Within r2SCAN on HSE06 geometries, a vacancy–carbon defect pair (V_{B}–C_{B}) in c-BN (charge 0, spin 1, about Cs symmetry, nucleus: B with 4 N at 1.52 to 1.59 Å, 3.05 Å from the atom with the most spin, mean of 2 alike) is found to have a quadrupole coupling eQVzz/h of ¹¹B of -0.45 MHz and a net spin on the atom (in its Voronoi cell) of -0.005 electrons.